MgGeO3 ilmenite by DFT-LDA => ω_max(Γ) of the simulation cell 706.2 1/cm
InAlPAs in I2_12_12_1 by GGA-PBEsol => ω_max(Γ) of the simulation cell 407.0 1/cm